First-principles data

## MoCdN2 (P63mc), [0001] axis strained uniaxially by -1%
r2SCAN results
mean density of states in a window of roughly ±0.2 eV centred on EF: 0.132 states/eV per atom
strain energy per atom: 1.529 meV atom⁻¹
uniaxial normal stress (compression negative): -4.155 GPa

## SnTa2 (P63/mmc)
mTASK results
mean density of states in a window of roughly ±0.2 eV centred on EF: 0.676 states/eV per atom

## Cu3Ag2Ru (P3m1)
PBEsol results
mean density of states in a window of roughly ±0.2 eV centred on EF: 0.638 states/eV per atom
near-EF spin polarization: 1.06 %

## Pd4NbTi (C2/m)
LDA results
mean density of states in a window of roughly ±0.2 eV centred on EF: 0.746 states/eV per atom

## NiCo4RhRu2 (P4/mmm)
LDA (VWN) results
mean density of states in a window of roughly ±0.2 eV centred on EF: 1.624 states/eV per atom
maximum local spin moment: 0.000 μ_B

## Ni3Si (Fm-3m), with the lattice vectors of Mn3Si
PBEsol results
mean density of states in a window of roughly ±0.2 eV centred on EF: 0.687 states/eV per atom
Fermi-surface average of vF: 4.414 10⁵ m/s
maximum local spin moment: 0.000 μ_B

## TiO (P-62m), biaxially strained by +0.75% in the (0001) plane
LDA results
remark: doubtful: the average over energy may be far from the value at the Fermi level itself, and can even change the other way
mean density of states in a window of roughly ±0.2 eV centred on EF: 0.168 states/eV per atom

## Au2Rh2Sr4CN (I4/mmm)
OFR2 results
mean density of states in a window of roughly ±0.2 eV centred on EF: 0.313 states/eV per atom

## MnBO3 (R-3c)
LDA results
mean density of states in a window of roughly ±0.2 eV centred on EF: 0.320 states/eV per atom
near-EF spin polarization: 59.77 %
maximum local spin moment: 3.534 μ_B

## GaRuMn2 (P4/mmm), with the lattice vectors of Mn2FeGa
MS2 results
mean density of states in a window of roughly ±0.2 eV centred on EF: 0.697 states/eV per atom
Fermi-surface average of vF: 3.142 10⁵ m/s
near-EF spin polarization: 15.57 %
maximum local spin moment: 2.287 μ_B

## HfW2ZrC4 (C2/m)
LAK results
mean density of states in a window of roughly ±0.2 eV centred on EF: 0.262 states/eV per atom

## NiY5S4 (I4/m)
PBEsol results
mean density of states in a window of roughly ±0.2 eV centred on EF: 0.602 states/eV per atom
G_VRH: 49.82 GPa
Hill-averaged Young's modulus: 127.0 GPa
elastic stiffness coefficient c11: 188.5 GPa
elastic stiffness coefficient c12: 56.81 GPa
elastic stiffness coefficient c13: 40.92 GPa

## Ru3W (Pm-3m)
LDA results
mean density of states in a window of roughly ±0.2 eV centred on EF: 0.853 states/eV per atom
Fermi-surface average of vF: 5.165 10⁵ m/s

## PbIrBa (P4/nmm), external pressure of 4 GPa
optB86b-vdW results
mean density of states in a window of roughly ±0.2 eV centred on EF: 0.732 states/eV per atom

## Cu2ZrSi (P63/mmc)
LDA results
mean density of states in a window of roughly ±0.2 eV centred on EF: 0.185 states/eV per atom

## MnFeNi4Ga2 (P4/mmm), +3% uniaxial strain along [001]
MGGAC results
mean density of states in a window of roughly ±0.2 eV centred on EF: 0.285 states/eV per atom
near-EF spin polarization: 21.22 %
maximum local spin moment: 3.786 μ_B

## Fe2P-type Pd2Ge
HSE06 results
mean density of states in a window of roughly ±0.2 eV centred on EF: 0.163 states/eV per atom

## SnFeMn2 (P4/mmm), with the lattice vectors of Mn2FeGe
r2SCAN results
remark: doubtful: it relaxed to a cell whose proportions differ from the given one's by over 8%
mean density of states in a window of roughly ±0.2 eV centred on EF: 0.379 states/eV per atom
Fermi-surface average of vF: 2.735 10⁵ m/s
near-EF spin polarization: -21.45 %
maximum local spin moment: 3.013 μ_B

## Al3GaPd4La2 (P-4m2), [001] axis strained uniaxially by -2.4%
vdW-DF results
mean density of states in a window of roughly ±0.2 eV centred on EF: 0.619 states/eV per atom

## Pb3Ge7 (I-4m2), on the lattice of Sn3Ge7
r2SCAN+rVV10 results
mean density of states in a window of roughly ±0.2 eV centred on EF: 0.178 states/eV per atom

## Co7PdNi2 (P3m1)
PBEsol results
mean density of states in a window of roughly ±0.2 eV centred on EF: 0.914 states/eV per atom
near-EF spin polarization: -64.48 %
maximum local spin moment: 1.720 μ_B

## TaCo4Al5 (P4/mmm), +1% biaxial strain in the (001) plane, other dimensions held
r2SCAN results
mean density of states in a window of roughly ±0.2 eV centred on EF: 0.430 states/eV per atom
strain energy per atom: 3.452 meV atom⁻¹
average in-plane stress (tensile positive): 4.337 GPa

## V8Ge (I4/mmm)
r2SCAN+rVV10 results
mean density of states in a window of roughly ±0.2 eV centred on EF: 1.208 states/eV per atom

## O (I4/mmm), external pressure of 4 GPa
optB88-vdW results
mean density of states in a window of roughly ±0.2 eV centred on EF: 0.390 states/eV per atom
Fermi-surface average of vF: 5.521 10⁵ m/s

## GaAlHf6N2 (Amm2)
BEEF-vdW results
mean density of states in a window of roughly ±0.2 eV centred on EF: 0.490 states/eV per atom

## NiTiSrAs2 (I-4m2)
rMS-RPBEl results
mean density of states in a window of roughly ±0.2 eV centred on EF: 0.191 states/eV per atom

## Sc2GeO2 (I4/mmm)
r2SCAN results
mean density of states in a window of roughly ±0.2 eV centred on EF: 0.251 states/eV per atom

## SnTaS2Te2 (P3m1)
vdW-DF2 results
remark: doubtful: this method may have relaxed the cell to another structure than the given one
mean density of states in a window of roughly ±0.2 eV centred on EF: 0.905 states/eV per atom

## Cu2AuAl (P4/mmm), on the lattice of Pd2AuAl
PBEsol results
mean density of states in a window of roughly ±0.2 eV centred on EF: 0.280 states/eV per atom
Fermi-surface average of vF: 8.915 10⁵ m/s
elastic stiffness coefficient c11: 130.2 GPa
elastic stiffness coefficient c12: 75.51 GPa
elastic stiffness coefficient c13: 92.29 GPa
elastic stiffness coefficient c33: 82.50 GPa

## Ru2ScKO6 (P4/mmm)
r2SCAN+rVV10 results
mean density of states in a window of roughly ±0.2 eV centred on EF: 0.509 states/eV per atom

## IrW (Cmmm), strained +3% in shear between [001] and [100]
PBEsol results
mean density of states in a window of roughly ±0.2 eV centred on EF: 0.720 states/eV per atom
Fermi-surface average of vF: 4.358 10⁵ m/s
strain energy per atom: 7.467 meV atom⁻¹
shear stress σs: 5.334 GPa

## Nb6AgPd3 (Amm2)
HSE06 results
mean density of states in a window of roughly ±0.2 eV centred on EF: 0.545 states/eV per atom